## a-HfO$_{2}$ and a-SiO$_{2}$ between two TiN(001) electrodes (+1.7 O/nm²), O atom (bonded to 3 Hf at 1.98 to 2.45 Å; 2.7 Å from the defect's centre; 2.6 Å into the amorphous HfO2 from the electrode's outer plane) at a Ti vacancy (in the electrode's outer plane against the amorphous HfO2) in a stack
PBEsol ΔSCF on r²SCAN geometries results
remark: atoms' shifts narrowly missed their lab check; one small model of the interface; the stack has a lower, rebuilt form; the shift's zero is unsure by a few tenths of an eV
E$_{B}$(O 1s) − ⟨E$_{B}$⟩(O 1s in defect-free amorphous HfO$_{2}$, 3–5.5 Å from the metal): -0.88 eV
initial-state binding-energy shift ΔE$_{init}$ of O 1s w.r.t. the site average in pristine a-HfO$_{2}$ at a distance of 3 to 5.5 Å from the metal: -0.78 eV
total minus initial-state O 1s binding-energy shift, both referenced to the average 3–5.5 Å from the metal in amorphous HfO$_{2}$ without the defect: -0.10 eV

## nitrided SiO$_{2}$ on the (0001) and (000-1) faces of 4H-SiC, O atom (bonded to 2 Si at 1.59 to 1.60 Å with an angle of 138°; 4.8 Å from the defect's centre; 5.1 Å into the amorphous SiO2 from the interface at the Si face (0001) of 4H-SiC) at an O vacancy (charge 0; 2.3 Å into the amorphous SiO2 from the interface at the C face (000-1) of 4H-SiC) in a stack
r²SCAN ΔSCF on HSE06 geometries results
remark: atoms' shifts narrowly missed their lab check; one small model of the interface
ΔBE(O 1s) vs. the interior mean of defect-free amorphous SiO$_{2}$: -0.20 eV

## amorphous In-Ga-Zn-O (In:Ga:Zn = 3:1:1), O atom (of a hydroxyl; neighbours Ga at 2.16 Å (which has 5 O), In at 2.20 Å (6 O), In at 2.20 Å (6 O); H at 0.969 Å; 0.97 Å from the defect) at an O vacancy holding two H (charge +2; as one H on metal and a hydroxyl; the missing O was bonded to 4 In; nearest metals In at 2.1 Å, In at 2.5 Å, In at 2.6 Å, In at 3.1 Å and In at 3.7 Å)
r²SCAN ΔSCF results
remark: a learned potential made the glass; without the cell's charged background, about 0.2 eV higher per unit of positive charge
O 1s XPS binding energy shift vs. the mean over O atoms in the defect-free film: 1.80 eV

## SiO$_{2}$ on the (001) surface of Si$_{0.5}$Ge$_{0.5}$ constrained in plane to the silicon lattice, O atom (bonded to 2 Si at 1.61 Å with an angle of 148°; 3.3 Å from the defect's centre; 0.8 Å into the amorphous SiO2 from the interface) at a Si dangling bond (backed by two Si and one Ge, a model of the Pb1 centre) (charge 0; spin moment 1 μB; 1.0 Å into the Si0.5Ge0.5 from the interface) in a stack
r²SCAN ΔSCF on HSE06 geometries results
remark: atoms' shifts narrowly missed their lab check; one small model of the interface; the alloy is an ordered stand-in; the mean of any spin-split line
E$_{B}$(O 1s, with defect) − E$_{B}$(O 1s, same atom without defect): -0.06 eV

## GeO$_{2}$/Ge(001) stack, O atom (bonded to 1 H at 0.98 Å and 1 Ge at 1.76 Å with an angle of 113°; bonded to the added H; 4.6 Å into the amorphous GeO2 from the interface) at interstitial H (charge 0; spin moment 1 μB; 3.7 Å into the amorphous GeO2 from the interface) in a stack
HSE06 ΔSCF results
remark: atoms' shifts narrowly missed their lab check; one small model of the interface; the mean of any spin-split line; the H stays a proton, with its electrons on the stack's own atoms
ΔBE(O 1s) vs. the interior mean of defect-free amorphous GeO$_{2}$: 0.54 eV

## orthorhombic Hf0.5Zr0.5O2(100) on amorphous Al2O3, O atom (bonded to 1 Al at 1.76 Å, 1 Hf at 2.09 Å and 1 Zr at 2.12 Å; 5.1 Å from the defect's centre; 0.1 Å into the orthorhombic Hf0.5Zr0.5O2 from the interface) at interstitial O (charge 0; 4.1 Å into the amorphous Al2O3 from the interface) in a stack
PBEsol ΔSCF on HSE06 geometries results
remark: atoms' shifts narrowly missed their lab check; one small model of the interface; the alloy is an ordered stand-in; a lower structure may be missing
ΔBE O 1s vs. the mean reference line in pristine orthorhombic Hf$_{0.5}$Zr$_{0.5}$O$_{2}$: 0.05 eV
initial-state (ground-state) contribution to the O 1s CLS vs. the mean line in pristine orthorhombic Hf$_{0.5}$Zr$_{0.5}$O$_{2}$: -0.39 eV
final-state contribution to the O 1s core-level shift relative to the average line inside defect-free orthorhombic Hf$_{0.5}$Zr$_{0.5}$O$_{2}$: 0.44 eV

## monoclinic HfO$_{2}$(001) slab confined between the (001) faces of two Ti$_{3}$AlC electrodes, O atom (bonded to 3 Hf at 2.01 to 2.12 Å; 2.9 Å from the defect's centre; 3.4 Å into the monoclinic HfO2(001) from the electrode's outer plane) at N on O's site (1.7 Å into the monoclinic HfO2(001) from the electrode's outer plane) in a stack
r²SCAN ΔSCF results
remark: atoms' shifts narrowly missed their lab check; one small model of the interface; atoms move off their sites; the stack's own moments are left out; the shift's zero is unsure by a few tenths of an eV
O 1s CLS vs. the average BE 3–5.5 Å from the metal in defect-free m-HfO$_{2}$(001): -0.58 eV

## SiO2 on the polar faces of GaN, O atom (bonded to 2 Si at 1.62 to 1.64 Å with an angle of 128°; 4.0 Å from the defect's centre; 1.4 Å into the amorphous SiO2 from the interface at the N face (000-1) of GaN) at an O vacancy (charge +2; 1.3 Å into the amorphous SiO2 from the interface at the N face (000-1) of GaN) in a stack
r²SCAN ΔSCF on HSE06 geometries results
remark: atoms' shifts narrowly missed their lab check; one small model of the interface; includes a wider rearrangement of the stack
ΔBE(O 1s) vs. the interior mean of defect-free amorphous SiO$_{2}$: 0.79 eV

## In-Ga-O in the amorphous phase (In:Ga at. ratio 1:5), O atom (neighbours Ga at 1.82 Å (which has 4 O), Ga at 1.89 Å (5 O), Ga at 1.89 Å (4 O); 3.89 Å from the defect) at interstitial H (charge -1; as H on metal; nearest metals Ga at 1.6 Å, Ga at 2.3 Å, Ga at 2.4 Å, Ga at 2.9 Å and In at 3.2 Å)
LAK ΔSCF on r²SCAN geometries results
remark: not checked against measurements; a learned potential made the glass; usually not the lowest form at this charge; without the cell's charged background, about 0.2 eV higher per unit of positive charge
O 1s XPS binding energy shift vs. the mean over O atoms in the defect-free film: 0.05 eV

## monoclinic HfO2(001) on amorphous SiO2, O atom (bonded to 1 Si at 1.57 Å and 1 Hf at 2.00 Å with an angle of 152°; 3.1 Å from the defect's centre; 1.5 Å into the amorphous SiO2 from the interface) at an O vacancy with added 2 H (charge -2; 1.2 Å into the monoclinic HfO2 from the interface) in a stack
PBEsol ΔSCF on HSE06 geometries results
remark: atoms' shifts narrowly missed their lab check; one small model of the interface
E$_{B}$(O 1s, with defect) − E$_{B}$(O 1s, same atom without defect): -0.61 eV
O 1s chemical shift due to initial-state effects, relative to the same atom in the defect-free system: -0.58 eV
final-state relaxation contribution to the O 1s BE shift vs. the same atom with no defect: -0.03 eV

## amorphous In-Ga-Zn oxide (In:Ga:Zn = 1:4:1), O atom (neighbours Ga at 1.82 Å (which has 4 O), Zn at 1.93 Å (3 O), In at 2.11 Å (6 O)), defect-free, quenched sample 4
r²SCAN ΔSCF results
remark: not checked against measurements; a learned potential made the glass
O 1s XPS binding energy shift vs. the mean over O atoms in the defect-free film: -0.53 eV

## aminated m-HfO$_{2}$(001) (3.8 μ-NH$_{2}$ nm⁻², 3.8 μ-OH nm⁻²), O atom (bonded to O, and to Hf of the surface; accepting an H bond from N) of intact adsorbed O3, at a coverage of 0.95/nm²
PBEsol ΔSCF on r²SCAN+rVV10 geometries results
remark: not checked against measurements; the surface is metastable, as it has a lower form; at best metastable, as a reacted form is lower; a bond of the surface opens
O 1s core-level shift with respect to O bound to another O in gaseous O$_{3}$: -5.87 eV

## amorphous In-Ga oxide (In:Ga = 1:1), O atom (neighbours Ga at 1.94 Å (which has 5 O), Ga at 2.09 Å (6 O), In at 2.22 Å (5 O), In at 2.24 Å (6 O)), defect-free, quenched sample 5
r²SCAN ΔSCF results
remark: not checked against measurements; a learned potential made the glass
O 1s XPS binding energy shift vs. the mean over O atoms in the defect-free film: 0.33 eV

## orthorhombic Hf$_{0.5}$Zr$_{0.5}$O$_{2}$(100) film on an amorphous SiO$_{2}$ substrate, O atom (bonded to 1 H at 0.98 Å, 1 Si at 1.82 Å and 1 Hf at 2.20 Å; bonded to the added H; 0.6 Å into the amorphous SiO2 from the interface) at an O vacancy with added H (charge +3; 1.4 Å into the amorphous SiO2 from the interface) in a stack
HSE06 ΔSCF results
remark: atoms' shifts narrowly missed their lab check; one small model of the interface; the alloy is an ordered stand-in; includes a wider rearrangement of the stack; atoms move off their sites; the passivant doesn't stay bonded at the defect
E$_{B}$(O 1s, with defect) − E$_{B}$(O 1s, same atom without defect): 2.15 eV

## amorphous In-Ga-Zn-O (In:Ga:Zn = 1:3:6), O atom (of a hydroxyl; neighbours Zn at 1.97 Å (which has 4 O), Zn at 2.10 Å (3 O), Zn at 2.12 Å (4 O); H at 0.973 Å; 0.97 Å from the defect) at interstitial H (charge -1; as a hydroxyl; nearest metals Zn at 2.6 Å, Zn at 2.7 Å, Zn at 2.9 Å, Ga at 3.0 Å and In at 3.2 Å)
LAK ΔSCF on r²SCAN geometries results
remark: a learned potential made the glass; it may ionize in a larger cell; metals trap two of the electrons, and in HSE06 such forms are almost never as stable as charge +1; without the cell's charged background, about 0.2 eV higher per unit of positive charge
O 1s XPS binding energy shift vs. the mean over O atoms in the defect-free film: 0.72 eV

## TiN(001)/HfO$_{2}$(010)/TiN(001) heterostructure with HfO$_{2}$ in the monoclinic phase, O atom (bonded to 1 Si at 1.61 Å and 1 Hf at 2.00 Å with an angle of 141°; bonded to the added Si; 4.1 Å into the monoclinic HfO2(010) from the electrode's outer plane) at Si on Hf's site (3.1 Å into the monoclinic HfO2(010) from the electrode's outer plane) in a stack
LAK ΔSCF on r²SCAN geometries results
remark: atoms' shifts narrowly missed their lab check; one small model of the interface; the stack has a lower, rebuilt form; includes a wider rearrangement of the stack; the shift's zero is unsure by a few tenths of an eV
O 1s CLS vs. the average BE 3–5.5 Å from the metal in defect-free m-HfO$_{2}$(010): 0.89 eV

## α-cristobalite SiO$_{2}$(101) slab with single (Q3) silanols at a coverage of 4.9 nm⁻², O atom (in C5H15N2O3Sn; bonded to O and Sn) of the adsorbed product of the step O-SnMe(NMe2)2* + O3 → O-Sn(NMe2)2(OOOMe)* (earlier: SnMe(NMe2)3 binds at O-H and loses NMe2 as HNMe2), at a coverage of 0.61/nm²
r²SCAN ΔSCF on r²SCAN+rVV10 geometries results
remark: not checked against measurements; the product may have lower forms; less sure, as electrons probably drifted into a level that the hole pulls down
O 1s core-level shift with respect to O bound to another O in gaseous O$_{3}$: -3.51 eV
core-hole relaxation part of ΔE$_{B}$(O 1s) w.r.t. O bound to a neighbouring O in gas-phase O$_{3}$: -2.24 eV

## In-Zn-O in the amorphous phase (In:Zn at. ratio 2:1), O atom (neighbours Zn at 1.92 Å (which has 4 O), Zn at 1.93 Å (4 O), Zn at 1.95 Å (4 O), Zn at 1.99 Å (4 O)), melt-quench model no. 3, without defects
HSE06 ΔSCF on r²SCAN geometries results
remark: not checked against measurements; a learned potential made the glass
O 1s XPS binding energy shift vs. the mean over O atoms in the defect-free film: 0.62 eV

## amorphous In-Ga-Zn oxide (In:Ga:Zn = 3:2:1), hydroxyl's O at an O vacancy holding two H (charge +2)
HSE06 ΔSCF on r²SCAN geometries results
remark: a learned potential made the glass; without the cell's charged background, about 0.2 eV higher per unit of positive charge
O 1s BE shift vs. the defect-free film's O mean (average of 8 sites): 1.68 eV
O 1s binding energy minus its mean over O atoms in the defect-free film, lowest of 8 sites: 1.00 eV
XPS binding-energy shift of O 1s from the oxygen average in the defect-free film (highest value among 8 sites): 2.03 eV
relative O 1s binding energy (O mean in the defect-free film set to zero), mean across the 3 sites with 2 In + 1 Ga coordination: 1.62 eV
relative O 1s binding energy (O mean in the defect-free film set to zero), mean across the 4 sites with 1 In + 1 Ga coordination: 1.89 eV

## orthorhombic Hf0.5Zr0.5O2 between TiN(111) electrodes with 5.6 more O per nm², O atom (bonded to 2 Hf at 2.01 to 2.63 Å, 1 Zr at 2.13 Å and 1 La at 2.26 Å; bonded to the added La; 4.0 Å into the orthorhombic Hf0.5Zr0.5O2 from the electrode's outer plane that the polarization points away from) at La on Zr's site (2.9 Å into the orthorhombic Hf0.5Zr0.5O2 from the electrode's outer plane that the polarization points away from) in a stack
r²SCAN ΔSCF results
remark: atoms' shifts narrowly missed their lab check; one small model of the interface; the oxide has a head-to-head domain wall
E$_{B}$(O 1s, with defect) − E$_{B}$(O 1s, same atom without defect): -0.32 eV

## amorphous In-Ga-Zn oxide (In:Ga:Zn = 1:1:4), O atom (neighbours Ga at 1.85 Å (which has 4 O), Zn at 1.93 Å (5 O), Zn at 1.93 Å (4 O)), defect-free, quenched sample 5
r²SCAN ΔSCF results
remark: not checked against measurements; a learned potential made the glass
O 1s XPS binding energy shift vs. the mean over O atoms in the defect-free film: 0.14 eV

## Ga-Zn-O in the amorphous phase (Ga:Zn at. ratio 1:1), O atom (neighbours Ga at 1.86 Å (which has 3 O), Ga at 1.89 Å (4 O), Zn at 1.99 Å (4 O); H at 2.16 Å; 2.16 Å from the defect) at an O vacancy with one H 3.9 Å away (charge -1; as H on metal; the missing O was bonded to 3 Ga; the metals nearest to the vacant site are Ga at 1.3 Å, Ga at 1.5 Å, Zn at 1.8 Å, Zn at 3.2 Å and Zn at 3.3 Å)
LAK ΔSCF on r²SCAN geometries results
remark: not checked against measurements; a learned potential made the glass; metals trap two of the electrons; without the cell's charged background, about 0.2 eV higher per unit of positive charge
O 1s XPS binding energy shift vs. the mean over O atoms in the defect-free film: -0.28 eV

## Al$_{2}$O$_{3}$/Si(001) stack, O atom (bonded to 2 Si at 1.72 to 1.75 Å and 1 Al at 1.99 Å; 5.5 Å from the defect's centre; 0.1 Å into the amorphous Al2O3 from the interface) at interstitial H (charge +1; 1.5 Å into the amorphous Al2O3 from the interface) in a stack
r²SCAN ΔSCF on HSE06 geometries results
remark: atoms' shifts narrowly missed their lab check; one small model of the interface
ΔBE(O 1s) vs. the interior mean of defect-free amorphous Al$_{2}$O$_{3}$: 1.12 eV

## hexagonal La$_{2}$O$_{3}$, lanthanum-site germanium, charge -3, atom: O with 3 La at 2.28 to 2.33 Å, 2.5 Å from the defect
HSE06 ΔSCF on r²SCAN geometries results
remark: such values missed their lab check
O 1s core-level shift relative to the same site in the perfect crystal: -0.82 eV
ΔE$_{B}$(O 1s) relative to the perfect-crystal O site average: -0.68 eV

## amorphous InGaZn$_{4}$O$_{7}$ capped with amorphous Al$_{2}$O$_{3}$, O atom (bonded to 2 Zn at 1.89 to 1.93 Å and 1 In at 2.01 Å; 6.0 Å from the defect's centre; 6.3 Å into the amorphous InGaZn4O7 from the interface) at N on O's site with added H (charge +5; spin moment 1 μB; 6.7 Å into the amorphous InGaZn4O7 from the interface) in a stack
PBEsol ΔSCF on HSE06 geometries results
remark: atoms' shifts narrowly missed their lab check; one small model of the interface; the mean of any spin-split line; includes a wider rearrangement of the stack; an unsure alignment; atoms move off their sites
E$_{B}$(O 1s, with defect) − E$_{B}$(O 1s, same atom without defect): 0.38 eV

## monoclinic ZrO$_{2}$ [P2$_{1}$/c, #14], complex of zirconium-site magnesium and zirconium-site tantalum, charge -1, atom: O with 1 Ta at 1.99 Å, 1 Zr at 2.06 Å and 1 Mg at 2.12 Å, 2.0 Å from the defect
HSE06 ΔSCF on r²SCAN geometries results
remark: such values missed their lab check
O 1s core-level shift relative to the same site in the perfect crystal: -0.28 eV
ΔE$_{B}$(O 1s) relative to the perfect-crystal O site average: -0.53 eV

## Al$_{2}$O$_{3}$ (amorphous) on Ga$_{2}$O$_{3}$(-201) (β phase), O atom (bonded to 3 Al at 1.76 to 1.84 Å; 2.4 Å from the defect's centre; 1.0 Å into the amorphous Al2O3 from the interface) at an O vacancy (charge 0; 1.9 Å into the amorphous Al2O3 from the interface) in a stack
r²SCAN ΔSCF on HSE06 geometries results
remark: atoms' shifts narrowly missed their lab check; one small model of the interface; the glass has partly ordered; includes this model's interface dipole
O 1s XPS binding-energy shift relative to the mean peak position in defect-free β-Ga$_{2}$O$_{3}$: -0.41 eV

## bare a-Al$_{2}$O$_{3}$ surface, O atom (in C2H3O2; bonded to C; accepting an H bond from O) of reacted acetic acid (split into C2H3O2 (on Al) and H (on O)), at a coverage of 0.90/nm²
r²SCAN ΔSCF on r²SCAN+rVV10 geometries results
remark: not checked against measurements; one small patch, and a learned potential made the glass; other products may be lower
O 1s binding energy minus that of O bonded to C in gaseous AcOH: -0.60 eV
initial-state contribution to the O 1s core-level shift relative to O bonded to C in gas-phase AcOH: 0.52 eV
core-hole screening part of the O 1s CLS relative to O bonded to C in an isolated AcOH molecule: -1.12 eV

## amorphous In$_{3}$GaZn$_{2}$O$_{8}$ capped with amorphous HfO$_{2}$, O atom (bonded to 1 H at 1.05 Å, 1 Ga at 1.87 Å and 1 In at 2.14 Å; bonded to the added H; 5.9 Å into the amorphous In3GaZn2O8 from the interface) at interstitial H (charge +1; 6.2 Å into the amorphous In3GaZn2O8 from the interface) in a stack
r²SCAN ΔSCF on HSE06 geometries results
remark: atoms' shifts narrowly missed their lab check; one small model of the interface
ΔBE(O 1s) vs. the interior mean of defect-free amorphous In$_{3}$GaZn$_{2}$O$_{8}$: 1.35 eV

## amorphous In2O3, O atom (of a hydroxyl; neighbours In at 2.21 Å (which has 5 O), In at 2.30 Å (5 O), In at 2.37 Å (6 O); H at 0.988 Å; 0.99 Å from the defect) at interstitial H (charge -1; as a hydroxyl; nearest metals In at 2.3 Å, In at 2.6 Å, In at 2.7 Å, In at 2.9 Å and In at 3.0 Å)
r²SCAN ΔSCF results
remark: a learned potential made the glass; metals trap two of the electrons, and in HSE06 such forms are almost never as stable as charge +1; includes a lasting rearrangement of the glass; without the cell's charged background, about 0.2 eV higher per unit of positive charge
O 1s XPS binding energy shift vs. the mean over O atoms in the defect-free film: 1.27 eV

## SiO$_{2}$/Si(001) stack, O atom (bonded to 2 Si at 1.61 to 1.62 Å with an angle of 132°; 4.5 Å from the defect's centre; 0.5 Å into the amorphous SiO2 from the interface) at In on Si's site with added H (charge 0; 3.2 Å into the Si from the interface) in a stack
PBEsol ΔSCF on HSE06 geometries results
remark: atoms' shifts narrowly missed their lab check; one small model of the interface
E$_{B}$(O 1s, with defect) − E$_{B}$(O 1s, same atom without defect): 0.15 eV
O 1s chemical shift due to initial-state effects, relative to the same atom in the defect-free system: 0.16 eV
final-state relaxation contribution to the O 1s BE shift vs. the same atom with no defect: -0.01 eV

## amorphous In-Ga-Zn oxide (In:Ga:Zn = 2:1:1), O atom (neighbours Ga at 1.82 Å (which has 4 O), Zn at 2.08 Å (4 O), Zn at 2.09 Å (4 O), In at 2.26 Å (4 O); 2.1 Å from the defect) at an O vacancy (charge 0; the missing O was bonded to 1 In and 2 Ga; nearest metals In at 1.6 Å, Ga at 1.7 Å, Ga at 2.2 Å, Zn at 3.4 Å and Zn at 3.5 Å)
HSE06 ΔSCF on r²SCAN geometries results
remark: not checked against measurements; a learned potential made the glass
O 1s XPS binding energy shift vs. the mean over O atoms in the defect-free film: 0.28 eV